Calculated properties

## WC-type zirconium monosulfide
DFT-r2SCAN results
lowest ω_opt(Γ) (< 0 if imaginary): 304.3 cm^-1

## Ca3MgO4 [Cmmm, No. 65], uniaxial strain ε = -1.6% along [001]
DFT-r2SCAN results
lowest ω_opt(Γ) (< 0 if imaginary): 154.7 cm^-1
relative permittivity εr (electronic contribution, averaged over directions): 3.480
polarization-averaged long-wavelength refractive index: 1.866

## AgBaGeZn2 [I4mm, No. 107]
DFT-PBEsol results
lowest ω_opt(Γ) (< 0 if imaginary): 66.57 cm^-1

## CuLa2Pt [Amm2, No. 38], -1.2% (100) biaxial strain
MACE-MPA-0 (machine-learned potential) results
lowest ω_opt(Γ) (< 0 if imaginary): 64.43 cm^-1

## copper(II) metavanadate (CuV2O6) [P-1, No. 2]
DFT-r2SCAN results
lowest ω_opt(Γ) (< 0 if imaginary): 104.0 cm^-1

## InLaS2 [R-3m, No. 166]
PET-OMAD-S (machine-learned potential) results
lowest ω_opt(Γ) (< 0 if imaginary): 48.12 cm^-1

## NaCa3Zn2 [P4mm]
PET-OMat-S (machine-learned potential) results
lowest ω_opt(Γ) (< 0 if imaginary): 47.28 cm^-1

## CuIrLaZn [R3m, No. 160], lattice fixed to that of SrIrCuZn
DFT-r2SCAN results
lowest ω_opt(Γ) (< 0 if imaginary): 58.71 cm^-1

## Ni7PdSi4 [I-42m, No. 121]
DFT-r2SCAN results
lowest ω_opt(Γ) (< 0 if imaginary): 129.4 cm^-1

## GeSi6C [P3m1], +1.5% biaxial strain in the (0001) plane, other dimensions held
DFT-r2SCAN results
lowest ω_opt(Γ) (< 0 if imaginary): 75.26 cm^-1

## carborundum (SiC) [Pnnm, No. 58]
DFT-PBEsol results
lowest ω_opt(Γ) (< 0 if imaginary): 190.3 cm^-1
orientation-averaged phonon thermal conductivity at room temperature: 278.9 W/(m K)
direction-averaged lattice contribution to the thermal conductivity at room temperature with every element isotopically pure: 305.8 W/(m K)
expt.: SiC (phase not stated): thermal conductivity 4.9 W/(cm K) (300 K)

## LuSSb [I4/mmm, No. 139]
MACE-MPA-0 (machine-learned potential) results
lowest ω_opt(Γ) (< 0 if imaginary): 39.29 cm^-1

## Cu2O3Si [Cmc2_1, No. 36], +0.8% (100) biaxial strain
HSE06+D3(BJ) results
lowest ω_opt(Γ) (< 0 if imaginary): 56.50 cm^-1

## ordered In0.2Ga0.8As0.4Sb0.6 [Imm2, No. 44]
DFT-r2SCAN results
lowest ω_opt(Γ) (< 0 if imaginary): 43.40 cm^-1

## cubic Pt3Zr
optB88-vdW results
lowest ω_opt(Γ) (< 0 if imaginary): 106.2 cm^-1

## HfInPt2 [P4/mmm, No. 123]
DFT-HSE06 results
lowest ω_opt(Γ) (< 0 if imaginary): 59.02 cm^-1

## InGa3N2As2 [R3m]
DFT-r2SCAN results
lowest ω_opt(Γ) (< 0 if imaginary): 35.84 cm^-1

## half-Heusler MgPtSb
WC results
lowest ω_opt(Γ) (< 0 if imaginary): 140.7 cm^-1

## AgAu2Mg2Sc2Zn [P-4m2, No. 115]
PET-MAD-S 1.6 (machine-learned potential) results
lowest ω_opt(Γ) (< 0 if imaginary): 28.54 cm^-1

## Hg2MgS6Zn3 [Cm, No. 8], [001]–[010] shear strain: +6.75%
DFT-r2SCAN results
lowest ω_opt(Γ) (< 0 if imaginary): 20.07 cm^-1

## BaCaAu2Bi2 [P-3m1]
DFT-HSE06 results
lowest ω_opt(Γ) (< 0 if imaginary): 27.27 cm^-1

## In3Se2S2 [C2/m]
PET-OMat-S (machine-learned potential) results
lowest ω_opt(Γ) (< 0 if imaginary): 49.04 cm^-1

## Ag7Sn [Fm-3m, No. 225], (111) biaxial strain, ε∥ = +1.5%, ε⊥ = 0
DFT-HSE06 results
lowest ω_opt(Γ) (< 0 if imaginary): 58.67 cm^-1

## CoIr3Sb4Te4 [R3, No. 146], +2.4% (0001) biaxial strain
DFT-HSE06 results
lowest ω_opt(Γ) (< 0 if imaginary): 91.73 cm^-1

## MgPt6Pd [Fm-3m]
DFT-PBEsol results
lowest ω_opt(Γ) (< 0 if imaginary): 91.26 cm^-1
electron-phonon coupling constant λ: 0.357
electronic mean free path at room temperature: 8.202 nm

## ordered MgSe0.2Te0.8 [I-4m2, No. 119], lattice fixed to that of Mg5STe4
DFT-PBEsol results
lowest ω_opt(Γ) (< 0 if imaginary): 35.61 cm^-1
relative permittivity εr (electronic contribution, averaged over directions): 5.514
polarization-averaged long-wavelength refractive index: 2.348
birefringence Δn (ne − no): 0.001

## NbHf5C6 [P-3m1]
DFT-PBEsol results
lowest ω_opt(Γ) (< 0 if imaginary): 76.10 cm^-1

## lanthanum orthotantalate (LaTaO4) [I4_1/a, No. 88], +3.6% (001) biaxial strain
PET-OMat-S (machine-learned potential) results
lowest ω_opt(Γ) (< 0 if imaginary): 82.21 cm^-1

## Ca2HgNSb [P4/mmm, No. 123]
DFT-PBEsol results
lowest ω_opt(Γ) (< 0 if imaginary): 37.70 cm^-1

## Sr2NCl [R-3m]
DFT-PBEsol results
lowest ω_opt(Γ) (< 0 if imaginary): 108.0 cm^-1
orientation-averaged phonon thermal conductivity at room temperature: 3.773 W/(m K)
lattice thermal conductivity perpendicular to the c axis at room temperature: 4.579 W/(m K)
κL along the c axis at room temperature: 2.163 W/(m K)
direction-averaged lattice contribution to the thermal conductivity at room temperature with every element isotopically pure: 3.832 W/(m K)

## AlSiTa [Fdd2, No. 43]
DFT-PBEsol results
lowest ω_opt(Γ) (< 0 if imaginary): 97.29 cm^-1
electron-phonon coupling constant λ: 0.322
electronic mean free path at room temperature: 9.630 nm

## AsCaGeRu2 [I4mm, No. 107]
HISS results
lowest ω_opt(Γ) (< 0 if imaginary): 155.4 cm^-1